When HgMnTiI6 (space group P312, trigonal) is calculated with r²SCAN+U+rVV10, the volume is 34.4 Å³ per atom.